First-principles data

* nickel interstitial embedded in the layer of an unsupported 2H-MoSe2 monolayer: r²SCAN+rVV10 (remark: the same atoms are lower as another defect; such values missed their lab check) transition level ε(-/0) measured from the VBM 1.64 eV, transition level ε(-/0) measured down from the CBM -0.07 eV, charge-state transition energy E(0/-1) on the absolute vacuum scale -3.94 eV
* (Sr, H) co-doped rutile TiO2 (1 Ti-site Sr and 2 interstitial H in 16 f.u.), lowest-energy configuration found, zero stress, space group P1: r²SCAN+rVV10 (remark: not checked against measurements; the rutile cell can't hold a distortion that may lower it) effective co-ordination number of strontium 6, maximum Sr displacement from the ideal position 0.28 Å, maximum O displacement from the ideal position 0.54 Å, average length of the bonds to hydrogen 0.981 Å, smallest nearest-neighbor distance around H 0.979 Å, effective co-ordination number of hydrogen 1